First-principles data

SevenNet-0 (machine-learned potential) predicts that SrCa6Pb (space group P4/mmm) has a cell volume per atom of 39.1 Å³ per atom.
DFT-r2SCAN gives SnSi$_5$C$_4$Ge$_2$ (space group No. 8) (biaxially strained by +2.25% in the (010) plane) a density of states N(E) averaged over approximately E$_F$ ± 0.4 eV of 0.106 states/eV per atom and an average in-plane stress (tensile positive) of 6.542 GPa.
DFT-PBEsol gives intermetallic TiCoAgAl (space group No. 99) (biaxially strained by -3.6% in the (001) plane) (remark: without LO-TO splitting) an ω$_{max}$(Γ) of 317 cm^-1.
rigid-ion Morse (force field) gives Ge$_2$Si$_3$O$_{10}$ (space group No. 5) a frequency of the lowest Γ-point optical mode (negative values denote imaginary frequencies) of 38.55 cm^-1.
DFT-PBE predicts that CaCd$_2$ZnO$_4$ (calcium cadmium zinc oxide) (space group No. 6) has an average electron effective mass of 0.18 m_e.
DFT-PBEsol predicts that GeSi$_4$ (space group No. 160) (biaxially strained by -1% in the (10$\bar{1}$0) plane) has a cell volume per atom of 20.2 Å³ per atom.
DFT-r2SCAN gives SbBN$_2$ (space group No. 160) a density of states N(E) averaged over approximately E$_F$ ± 0.2 eV of 0.218 states/eV per atom and a ⟨v$_F$⟩ of 5.150 10⁵ m/s.
DFT-PBE gives PdNiGeSi (space group No. 6) (biaxially strained by +4.5% in the (001) plane) a cell volume per atom of 15.2 Å³ per atom.
PET-OMat-S (machine-learned potential) predicts that Ga4AlP5 (space group I-4) has a cell volume per atom of 20.9 Å³ per atom.
DFT-r2SCAN gives CsCoF$_3$ (cesium cobalt fluoride) (space group No. 5) a total magnetic moment per atom of 0.60 μ_B/atom.
DFT-PBEsol gives zinc(II) selenide (space group No. 160) (biaxially strained by +1% in the (0001) plane) a lattice parameter along the a axis of 4.024 Å, a length of lattice vector c of 58.31 Å, a ρ of 5.276 g/cm³, an average nearest-neighbour interatomic distance of 2.446 Å, a minimum first-shell coordination distance d$_{min}$ of Se of 2.443 Å and a largest Se–ligand distance in the first coordination shell of 2.456 Å. Experiment gives unstrained ZnSe (stilleite, cubic, F-43m) a density of 5.263 g/cm³ (298 K, X-ray cell volume).
DFT-PBE predicts that CdSnO3 (space group R32) (remark: doubtful) has a hole eff. mass (directional harmonic avg.) of 1.705 m_e.